DFT results

Within PBEsol+D3, C$_8$H$_{14}$O$_6$S$_2$ (P-1, triclinic) is found to have a ΔH$_f$ of -0.6 eV/atom.
Within HSE06, Ga$_2$NbTa$_2$ (P4/mbm, tetragonal) is found to have a ΔH$_f$ of -0.4 eV/atom.